Task: estimate the revPBE result for B2 RuHf (space group Pm-3m).
Answer: elastic constant C44 80.77 GPa, Poisson's ratio (Hill) 0.287, polycrystalline longitudinal sound velocity 4.932 km/s, polycrystalline shear wave velocity 2.697 km/s and θD^el 345.7 K

Q: What does PBEsol give for hexagonal GaP ((11-20) biaxial strain, ε = +3%)?
A: The E(ε) − E(0) is 19.63 meV/atom and the average in-plane stress (tensile positive) is 5.193 GPa.

Q: What does PBEsol give for Mn2Fe2N (space group Pmma) (+1.5% uniaxial strain along [010]) (remark: doubtful)?
A: The unit cell dimension a is 5.173 Å, the b is 3.744 Å, the unit-cell parameter c is 5.200 Å, the crystallographic density Dx is 7.768 g cm⁻³, the ⟨dNN⟩ is 1.992 Å and the d_min(Mn–first shell) is 1.837 Å.

Task: estimate the PBE result for Li2NbBiO6 (space group R-3) (+2.25% biaxial strain in the (0001) plane).
Answer: strain component in the direction normal to (0001) -2.079 %

Q: What does SevenNet-0 (machine-learned potential) give for Sn4Ni3 (space group C2/m) (+1.5% (001) biaxial strain, out-of-plane dimension fixed)?
A: The E(ε) − E(0) is 5.005 meV/atom and the average in-plane stress (tensile positive) is 2.837 GPa.

Task: estimate the PBEsol result for ZrTi3N4 (space group R-3m) (+0.8% biaxial strain in the (0001) plane).
Answer: mean atomic volume 10.0 Å³ per atom

Q: What does GFN1-xTB (tight binding) give for MgCdGa4O8 (space group F-43m) (-1% uniaxial strain along [110])?
A: The E(ε) − E(0) is 0.322 meV/atom and the uniaxial stress (tension positive) is -0.853 GPa.

Q: What does PBE give for Cd4Pd3 (space group C2/m)?
A: The crystallographic density Dx is 8.635 g cm⁻³, the ⟨dNN⟩ is 2.755 Å, the unit cell dimension a is 12.74 Å, the b is 4.484 Å, the unit-cell parameter c is 5.454 Å and the lattice parameter β (conventional cell) is 108.4 deg.

Task: estimate the PET-MAD-S 1.6 (machine-learned potential) result for ZrSiC2 (space group P3m1) (remark: without LO-TO splitting).
Answer: highest-frequency Γ mode without LO–TO splitting 891 cm^-1

Task: estimate the PBEsol result for MgGaCH (space group P4/mmm).
Answer: elastic constant C33 222.0 GPa and elastic constant C44 53.33 GPa

Q: What does r²SCAN give for BaMg2Pb (space group P4/mmm)?
A: The mean atomic volume is 32.3 Å³ per atom.

Task: estimate the LDA result for 3R graphite (C) (initial symmetry R-3m, configuration 1).
Answer: polycrystalline shear modulus in the Voigt-Reuss-Hill approximation 118.0 GPa, E_VRH 284.2 GPa, E − E(P63/mmc) 0.18 meV/atom and Poisson's ratio (Hill) 0.205
Experimentally, C (diamond, Fd-3m) has a shear modulus of 535 GPa (Voigt-Reuss-Hill average), a Young's modulus of 1200 GPa (approximate value) and a Poisson's ratio of 0.07 (indenter).

Q: What does PBEsol give for NiPtFeMn (space group Pmmm) ((100) biaxial strain, ε = +2%) (remark: not the ground state)?
A: The net spin moment is 1.44 μ_B/atom.

Task: estimate the PBE result for CrLaKO4 (space group I4mm) (lattice parameters set to KLaMoO4 values).
Answer: net spin moment 0.29 μ_B/atom

Q: What does PBEsol give for TiVGe4 (space group F222) (-1.6% biaxial strain in the (001) plane)?
A: The maximum first-shell V–neighbour separation r_max is 2.782 Å and the strain component in the direction normal to (001) is 0.828 %.

Q: What does PET-OMAD-S (machine-learned potential) give for NiRuGe4 (space group R-3m) ((10-10) biaxial strain, ε = +1%)?
A: The mean atomic volume is 15.9 Å³ per atom.

Q: What does PBE give for K2GeBr6 (space group P4/mnc) (lattice parameters set to K2SnBr6 values)?
A: The electron effective mass is 0.57 m0.

Q: What does GLLB-SC give for TiSiO4 (space group I41md) ((100) biaxial strain, ε = -1.5%)?
A: The mh* (harmonic average over directions) is 1.799 m0.

Task: estimate the MACE-MPA-0 (machine-learned potential) result for orthorhombic InLiS2 (+0.75% [100]/[010] shear strain).
Answer: E(ε) − E(0) 0.079 meV/atom and tangential stress 0.143 GPa

Q: What does MS2 give for Rb2AuSbI6 (space group P4/mmm)?
A: The calculated energy band gap is 0.00 eV.

Task: estimate the PBE result for NbTaLi2O6 (space group R3).
Answer: mh* (harmonic average over directions) 2.120 m0

Q: What does r²SCAN give for Sn2CGe (space group P-4m2)?
A: The mean atomic volume is 21.9 Å³ per atom.

Q: What does r²SCAN give for Re2PbO6 (space group R-3m) (uniaxially strained by -1.2% along [0001])?
A: The mean density of states in a window of roughly ±0.4 eV centred on EF is 0.381 states/eV per atom.

Q: What does GFN1-xTB (tight binding) give for GaAs ((001) biaxial strain, ε = +1.5%)?
A: The E(ε) − E(0) is 2.684 meV/atom and the average in-plane stress (tensile positive) is 1.168 GPa.